Within SOGGA11, Fe₂Pt₃Ni in C2/m is found to have a formation enthalpy of -0.28 eV per atom.

HgMg₂S₂Se in R3m was studied in r²SCAN+D3(BJ)-ATM, where its formation enthalpy equals -1.18 eV per atom.

Within HSE06 hybrid DFT, TaTi3C2N2 in I4/mmm is found to have a formation enthalpy of -1.37 eV per atom.

monoclinic As₂Te₃ was studied in r²SCAN+D3(BJ), where its formation enthalpy equals 0.00 eV per atom. As measured, it has a formation enthalpy of -9 kcal/mol (298 K).

Within HSE06 hybrid DFT, SrGa₂O₄ in P2₁ is found to have a formation enthalpy of -2.32 eV per atom.

CuNi2Co3 in P4/mmm was studied in vdW-DF-cx (remark: doubtful: it includes the strain energy of another functional's geometry), where its formation enthalpy equals 0.07 eV per atom.

Rb₃AuCl₂ in I4/mmm was studied in AM05, where its formation enthalpy equals -1.30 eV per atom.

Within SCAN+rVV10, KTlPdClBr₃ in Pm is found to have a formation enthalpy of -1.20 eV per atom.